Formula; Symmetry; Theory; Bulk modulus [GPa]
Pt5Ga3; Pbam; PBEsol; 214